DFT results

| Compound | Symmetry | System | Method | Remark | Result |
|---|---|---|---|---|---|
| bare Mo(110) | - | reaction [C3H5O]* + MoCl5 → Cl* + [C3H5O]MoCl4* at a full inhibitor layer of acetone (bound by acetone → C3H5O* + ½ H2; 4.6 per nm²), 1.54 nm² cell | rev-vdW-DF2//r2SCAN+rVV10 | not checked against measurements | reaction energy (from the separated reactants to the adsorbed products) -1.39 eV |
| trigonal intermetallic Cu2Al3 | P-3m1 | hop of a host Cu atom into an adjacent Cu vacancy, jump vector (0.33, 0.67, -0.68) in fractional coordinates, jump length 4.14 Å | r2SCAN + a wind-force scattering model | this method missed its lab check; the jump passes through an intermediate minimum | electron-wind coefficient K, the wind's effective charge times the resistivity (negative if pushed along the electron flow) (current along the jump) -82 μΩ cm; electron-wind coefficient K, the wind's effective charge times the resistivity (negative if pushed along the electron flow) (current along c) -91 μΩ cm; electron-wind coefficient K, the wind's effective charge times the resistivity (negative if pushed along the electron flow) (current across c) -64 μΩ cm |
| a free-standing (101) film of 4 cation layers cut from polar orthorhombic (Pca21) ZrO2 | - | polar axis c, bare | HSE06 on r2SCAN+rVV10 geometries | not checked against measurements; the k-mesh can miss a band edge | electron affinity (from the bulk band edge, polarization's positive face) 1.01 eV; electron affinity (from the bulk band edge, polarization's negative face) 2.06 eV |
| rearrangement of a ring-shaped C5 cluster adsorbed on Ru(10-15) into adsorbed CCCCC | - | ring-C5: a ring of bare carbon atoms | rev-vdW-DF2 | not checked against measurements | reaction energy (each species adsorbed separately) -1.91 eV |